Computed values

Calculations on C₁₆H₆Cl₂N₄ [P2₁/c, no. 14] (at p = 4 GPa) with DFT (r2SCAN) yield a calculated min. direct gap of 1.557 eV.

Calculations on Au₅In [P2/m, no. 10] with DFT (r2SCAN) yield a near-Fermi-level density of states (DOS, window half-width ≈ 0.2 eV) of 0.285 states/eV per atom and an E − E(R32) of 3.33 meV/atom.

With vdW-DF-cx, we obtain for TlAlF6 [R-3] a bulk modulus B0 of 48 GPa.

Calculations on vanadium monoselenide (VSe) [Cmcm, no. 63] with DFT (LDA) yield a magnetization M of 0.00 Bohr magnetons per atom.

With DFT (r2SCAN), we obtain for Ru5Co7 [P3m1] a volume per atom of 12.1 Å³/atom.

With r²SCAN+D3(BJ), we obtain for C2H8FN4O4P [Cc] a calculated min. direct gap of 5.583 eV.

Calculations on Pu2Au2In [P4/mbm] with DFT (PBEsol) (remark: not the ground state) yield a transverse acoustic velocity vT in polycrystalline form of 1.422 km s⁻¹ and a θD from elastic constants of 166.1 K.

With DFT (PBEsol), we obtain for Sr₂HfTiO₆ [P4mm, no. 99] a formation energy from the elements of -3.36 eV per atom.

With DFT (r2SCAN), we obtain for Li6MoO6 [R-3] an electron effective mass of 1.90 m_0.

Calculations on La3C2 [R-3m] (at 5 GPa) with DFT (PBEsol) yield a near-Fermi-level density of states (DOS, window half-width ≈ 0.2 eV) of 0.644 states/eV per atom.

Calculations on AgZnPS2O2 [C2] with DFT (PBEsol) yield a volume per atom of 17.4 Å³/atom.

Calculations on SrCr₂O₅ [P2₁/m, no. 11] with rMS-RPBEl yield a maximum local spin moment of 1.893 μ_B.

With DFT (PBEsol), we obtain for AgInSn [R3m, no. 160] (remark: doubtful: it relaxed to a cell whose proportions differ from the given one's by over 8%) a volume per atom of 22.4 Å³/atom.

Calculations on In₃AlN₂Sb₂ [Cm, no. 8] with optB88-vdW (remark: doubtful: it includes the strain energy of another functional's geometry) yield a formation energy from the elements of -0.06 eV per atom.

With DFT (LDA), we obtain for C23H11F5O2S2 [P-1] (at 2 GPa) a calculated min. direct gap of 1.467 eV.

With mTASK, we obtain for C₁₄N₂H₆TeSe [P1, no. 1] (remark: doubtful) a direction-averaged hole mass mh (harmonic mean) of 0.507 m_0.